DFT results

## Al3PSb2 in P3m1, neutral Al vacancy (site 2 of 6), 36-atom cell, from the pure elements
PBEsol results
ΔEf: 3.3 eV

## HgTeSe2 in C2/m, sheet, 5 layers
r2SCAN+D3(BJ) results
conduction band minimum below the vacuum level: 4.5 eV

## Sc4RuAg in P4/mmm, neutral silver on the scandium site (AgSc) (next to 4 Ag and 9 Sc), 24-atom cell
r2SCAN results
average DOS within approximately ±0.4 eV of the Fermi level: 0.906 states/eV per atom

## Cd2Hg2SeTe3 in Pm, Ag substituting for Cd (next to 1 Se and 3 Te), 1 in 8
r2SCAN results
energy of substitution: 1.5 eV

## RhPtCuAl in F-43m, Ag substituting for Cu, 1 in 8
r2SCAN results
unit cell dimension a: 5.998 Å
mean dopant-site bond length (CN = 8): 2.672 Å
change in cell volume per atom: 1.458 %

## La2BiTe in R-3m, (11-20) facet, 6.9 Å film
optB88-vdW results
average DOS within approximately ±0.2 eV of the Fermi level: 0.488 states/eV per atom

## MgSc3Pd2, (110) film, about 12 Å thick
r2SCAN results
work function φ: 3.7 eV

## chalcopyrite ZnSnAs2 in I-42d, tantalum atom occupying a zinc lattice site (TaZn), 1 in 8
PET-OMat-S (machine-learned potential) results
energy of substitution: 2.0 eV

## Ir2RhAl4 in P2/m
PBEsol+DMFT results
largest paramagnetic-state d-shell local moment at long times: 0.046 Bohr magnetons
largest instantaneous d-shell magnetic moment: 1.084 Bohr magnetons
mass enhancement m*/m: 1.016

## ZrCd in P4/nmm
r2SCAN results
average DOS within approximately ±0.4 eV of the Fermi level: 0.679 states/eV per atom

## Hf2Zr6SiCN4 in C2
r2SCAN results
volume: 15 Å^3/atom

## K2PdF3Br in Amm2, (010) surface, 14.8 Å film
r2SCAN+D3(BJ) results
conduction band minimum below the vacuum level: 3.9 eV

## Pt2PdSe6 in P-31m, sheet, 1 layer
HSE06+BSE results
exciton binding energy (lowest direct state): 0.530 eV
energy of the first bright exciton: 1.353 eV

## ordered WS0.5Se1.5 in Pmm2
r2SCAN+rVV10 results
calculated largest energy gap near the Fermi level: 1.023 eV
calculated gap between the highest occupied and lowest unoccupied levels: 1.023 eV

## Fe5Co3Pd2 in P4/mmm, (101) facet, 10.8 Å film
r2SCAN results
magnetic moment: 2.2 μB per atom

## ordered W0.75Mo0.25C, (100) film, about 7 Å thick ({11-20} on the underlying hexagonal axes)
PBEsol results
work function φ: 4.6 eV

## SrRhGe3 in I4mm, neutral germanium vacancy (VGe) (4-fold site), 25-atom cell
optB86b-vdW results
average DOS within approximately ±0.4 eV of the Fermi level: 0.440 states/eV per atom

## Hf5TaFe4 in P4/mmm, (110) facet, 4.4 Å film
PBEsol results
average nearest-neighbour interatomic distance: 2.493 Å
slab thickness d between the centres of the outermost atoms: 2.279 Å
minimum atomic pair distance r_min: 2.457 Å

## Ti2Ni2GeSi in Pmc21, (110) facet, 9.7 Å film
BEEF-vdW results
work function φ: 5.2 eV

## Cd6Te3S2Se in Cm
Stillinger-Weber (force field) results
GH: 26.09 GPa
Hill Young's modulus EH: 66.44 GPa
maximum zone-centre vibrational frequency of the computational cell: 353.6 cm⁻¹
E_mix (ref. Cd6S5Se and Cd6Te5Se, both Cm): 21.66 meV/atom
Hill-averaged Poisson ratio: 0.273
polycrystalline P-wave velocity: 3.864 km s⁻¹

## Y2IrNi in Amm2, (010) surface, 3.9 Å film
MGGAC results
work function φ: 2.9 eV

## Y4S3O4 in Amm2, neutral yttrium vacancy (VY) (site 1 of 3), 33-atom cell, from the pure elements
BEEF-vdW results
remark: doubtful: it includes the strain energy of another functional's geometry
ΔEf: 11.5 eV

## Mg2Cd3SSe4 in Imm2, neutral Cd vacancy (next to 1 S and 3 Se), 30-atom cell
optB88-vdW results
remark: doubtful: the moment doesn't fit the electron count, so bands are partly filled on this k-mesh
total spin moment ms of the cell: 1.554 Bohr magnetons
maximum local spin moment: 0.236 Bohr magnetons

## In4N2AsSb in Pmm2, neutral As vacancy, 32-atom cell
r2SCAN results
average DOS within approximately ±0.4 eV of the Fermi level: 0.153 states/eV per atom